monoclinic GeWSe4 (space group P2/m) by rev-vdW-DF2 -> volume 22.5 Å³ per atom
ScAlN2 (space group I41/amd), +0.8% biaxial strain in the (001) plane by DFT (PBEsol) -> volume 10.0 Å³ per atom
orthorhombic TiWCu2 (space group Pmm2) by optB86b-vdW -> volume 14.0 Å³ per atom
tetragonal HfSnO4 (space group P4/nbm) by DFT (PBEsol) -> volume 11.0 Å³ per atom